Simulation summary

Q: What does PBEsol on HSE06 geometries give for a pair made of a C dopant on a N site and the H interstitial (C(N)–Hᵢ) in hexagonal boron nitride (at the measured lattice, charge -1, spin 1/2, about C3v symmetry) (remark: this charge is never the stable one)?
A: The net spin on all the B atoms is 0.67 electrons, the net spin on all the C atoms is 0.06 electrons, the net spin on all the H atoms is 0.17 electrons and the net spin on all the N atoms is 0.10 electrons.